First-principles data

- Nb2Mn in I4/mmm, no. 139: r²SCAN lowest optical-branch frequency at the BZ center (negative for an imaginary mode) 184.2 cm⁻¹
- NiCuBi2 in P-3m1, no. 164: HSE06 lowest optical-branch frequency at the BZ center (negative for an imaginary mode) 74.12 cm⁻¹
- AgInBr4 in I-4, at 3 GPa: HSE06 lowest optical-branch frequency at the BZ center (negative for an imaginary mode) 36.00 cm⁻¹
- ScAl2Si2 in P-3m1, no. 164: GGA-PBEsol lowest optical-branch frequency at the BZ center (negative for an imaginary mode) 158.7 cm⁻¹, phonon-induced electrical resistivity parallel to the basal plane at 300 K 10.73 μΩ·cm, phonon contribution to the c-axis resistivity at 300 K 126.2 μΩ·cm, electron-phonon interaction constant lambda 0.256, 300 K electron mean free path 10.96 nm
- Cu2SnSeTe2 in Cmc21, no. 36: PET-OMat-S (machine-learned potential) (remark: metallic, and in good metals electrons carry most of the heat; the lattice part leaves out scattering by electrons, so may be too high) lowest optical-branch frequency at the BZ center (negative for an imaginary mode) 32.50 cm⁻¹, average lattice thermal conductivity at 300 K 3.523 W/(m·K), isotopically pure lattice thermal conductivity κ_pure at 300 K, averaged over x, y and z 3.564 W/(m·K)
- AgAu4Sn in F-43m, no. 216: LDA lowest optical-branch frequency at the BZ center (negative for an imaginary mode) -60.51 cm⁻¹
- In3AlP2As2 in P3m1: HSE06 lowest optical-branch frequency at the BZ center (negative for an imaginary mode) 40.52 cm⁻¹
- NaGaO2 in I-42d, -3% biaxial strain in the (100) plane, other dimensions held: r²SCAN lowest optical-branch frequency at the BZ center (negative for an imaginary mode) 164.3 cm⁻¹, average ε∞ 2.959, directionally averaged long-wavelength refractive index 1.720
- SrCaO4 in C2, no. 5, (001) biaxial strain, ε = +1.5%: GGA-PBEsol lowest optical-branch frequency at the BZ center (negative for an imaginary mode) 130.7 cm⁻¹, average lattice thermal conductivity at 300 K 5.062 W/(m·K), isotopically pure lattice thermal conductivity κ_pure at 300 K, averaged over x, y and z 5.079 W/(m·K)
- gadolinium niobate (GdNbO4) in P2/c, no. 13: HSE06 lowest optical-branch frequency at the BZ center (negative for an imaginary mode) 112.9 cm⁻¹
- NbW6 in R-3m, no. 166: MACE-MPA-0 (machine-learned potential) lowest optical-branch frequency at the BZ center (negative for an imaginary mode) 135.4 cm⁻¹
- In3GaSe2S2 in R3m, no. 160, P = 3 GPa: rVV10 lowest optical-branch frequency at the BZ center (negative for an imaginary mode) 30.50 cm⁻¹